First-principles data

[DFT (LDA)] Sr₂NiO₄ (space group I4/mmm, #139), no spin (remark: doubtful: it includes the strain energy of another functional's geometry): total energy minus that of the run with ferromagnetic starting moments = 11.40 meV per Ni atom
[HSE06+D3(BJ)] C₈H₁₂Se₄ (space group P1̄, #2): cell volume per atom = 12 A^3/atom